crystal & space group & case & theory & result & experimental value \\
\hline
ScRuB$_2$ & Pnma & no spin & DFT (r2SCAN) & volume 11.2 Å³/atom & - \\
claudetite II (As2O3) & P21/c & - & DFT (r2SCAN) & density 4.03 g/cm³; energy above competing phases -118 meV/atom; cohesive energy 4.12 eV/atom & density 4020 kg/m³ (monoclinic (claudetite II)), cohesive energy 4.1007 eV per atom (claudetite, 0 K) \\
GdGa$_{18}$B$_5$N$_{24}$ & P1 & - & DFT (r2SCAN) & shear modulus 95 GPa; Young's modulus 244 GPa & - \\
Mg$_6$AlO$_8$ & Fm$\bar{3}$m & - & DFT (r2SCAN) & bulk modulus 150 GPa & - \\
hP16-WB$_3$ & - & - & DFT (r2SCAN) & formation energy -0.30 eV/atom & - \\
La$_2$AcWO$_6$Cl$_3$ & P2$_1$/m & - & r²SCAN+rVV10 & computed least direct gap 3.58 eV & - \\
CsMg4P3 & P4/mmm & - & DFT (r2SCAN) & density 2.65 g/cm³; energy above competing phases -4 meV/atom & - \\
Hf(CN$_2$)$_2$ & R$\bar{3}$ & - & DFT (r2SCAN) & computed band gap 3.50 eV & - \\
WC-type VN & - & H in an interstitial position & DFT (r2SCAN) & binding energy of one added H atom -0.95 eV; volume that one added H atom takes up 2.1 Å³; change of the cell's net moment with one H atom added 0.00 μB & - \\
HfAu & Cmcm & (110) surface & DFT (r2SCAN) & work function 3.10 eV & - \\
HfPd$_5$Sb$_2$ & I4/mmm & - & DFT (r2SCAN) & shear modulus 21 GPa; Young's modulus 55 GPa & - \\
Mg$_{12}$Zn$_3$MoTe$_{16}$ & I$\bar{4}$2m & - & r²SCAN+rVV10 & computed band gap 0.51 eV & - \\
Ba$_2$PdGe & P2$_1$/m & - & DFT-PBEsol & formation energy -0.61 eV/atom & - \\
cubic HoNi4Tl (100) & F-43m, No. 216 & - & DFT (r2SCAN) & adsorption energy of whole NH3 in r2SCAN -1.05 eV & - \\
NaRhBi & I4/mmm & - & r²SCAN+rVV10 & density 8.31 g/cm³; energy above competing phases 86 meV/atom; cohesive energy 3.39 eV/atom; states at Fermi level 0.30 per eV per atom & - \\
Y2SnSb & Cmcm & (111) surface & DFT (r2SCAN) & surface energy 0.70 J/m2 & - \\